F-43m SiGe with [Bi_Si] = 1.5×10²¹ cm⁻³ (6.25% of Si sites), chemically ordered alloy, periodic neutral impurities, r2SCAN lattice of the undoped host, spin-orbit coupling neglected by LAK on r²SCAN geometries (remark: not checked against measurements) => spectral weight of the unfolded band at the Fermi surface 70 %, Bi band character at E_F 11 %, contribution of the replaced host atom to the band at the Fermi surface before doping 3.0 %
Cd-doped GaN (P63mc, 2.08% of Ga sites substituted, 9.2×10²⁰ cm⁻³), periodic dopants in the neutral charge state, lattice vectors of the r2SCAN-relaxed undoped host, spin-orbit effects omitted by LAK on r²SCAN geometries (remark: not checked against measurements) => spectral weight of the unfolded band at the Fermi surface 63 %, Cd band character at E_F 6.4 %, contribution of the replaced host atom to the band at the Fermi surface before doping 0.5 %
SiGe (F-43m) with In on 6.25% of the Si sites (1.5×10²¹ cm⁻³), ordered alloy, periodic array of neutral dopants, at the undoped r2SCAN lattice, no spin-orbit coupling by TASK on r²SCAN geometries (remark: not checked against measurements) => spectral weight of the unfolded band at the Fermi surface 68 %, In band character at E_F 9.6 %, contribution of the replaced host atom to the band at the Fermi surface before doping 2.5 %
Si:Te (Fd-3m, 3.12 at.% substitutional, N_Te = 1.5×10²¹ cm⁻³), periodic dopants in the neutral charge state, lattice vectors of the r2SCAN-relaxed undoped host, spin-orbit effects omitted by HSE06 on r²SCAN geometries (remark: not checked against measurements) => spectral weight of the unfolded band at the Fermi surface 64 %, Te band character at E_F 14 %, contribution of the replaced host atom to the band at the Fermi surface before doping 3.1 %
Ta-doped 2H-MoTe2 (P63/mmc, 12.5% of Mo sites substituted, 1.6×10²¹ cm⁻³), ordered uncharged dopants in a bulk layered crystal, r2SCAN+rVV10-optimized lattice of the undoped material, spin-orbit effects ignored by TASK on r²SCAN+rVV10 geometries (remark: not checked against measurements; the band is ill-defined at some k-points) => spectral weight of the unfolded band at the Fermi surface 69 %, Ta band character at E_F 11 %, contribution of the replaced host atom to the band at the Fermi surface before doping 10 %
SnO2:As (P42/mnm, 4.17% of the Sn sublattice, [As] = 1.1×10²¹ cm⁻³), periodic dopants in the neutral charge state, lattice vectors of the r2SCAN-relaxed undoped host, spin-orbit effects omitted by TASK on r²SCAN geometries (remark: not checked against measurements) => spectral weight of the unfolded band at the Fermi surface 59 %, As band character at E_F 18 %, contribution of the replaced host atom to the band at the Fermi surface before doping 2.3 %
B-doped ZnO (P63mc, 6.25% of Zn sites substituted, 2.6×10²¹ cm⁻³), periodic dopants in the neutral charge state, lattice vectors of the r2SCAN-relaxed undoped host, spin-orbit effects omitted by LAK on r²SCAN geometries (remark: not checked against measurements) => spectral weight of the unfolded band at the Fermi surface 66 %, B band character at E_F 2.9 %, contribution of the replaced host atom to the band at the Fermi surface before doping 2.7 %
4H-SiC (P63mc) doped with indium to 1.0×10²¹ cm⁻³ (2.08% of the silicon sites), neutral impurity under periodic boundary conditions, hexagonal-layer site surrounded by 4 C, site-symmetry group 3m, cell held at the undoped r2SCAN lattice, without spin-orbit coupling by r2SCAN meta-GGA (remark: not checked against measurements; another form is close in energy, and other methods may prefer it) => spectral weight of the unfolded band at the Fermi surface 64 %, In band character at E_F 7.6 %, contribution of the replaced host atom to the band at the Fermi surface before doping 0.5 %